compound; space group; functional; net spin moment [μ_B/atom]
lithium vanadium iodide Li2VI4; Cmmm, no. 65; r2SCAN+rVV10; 0.00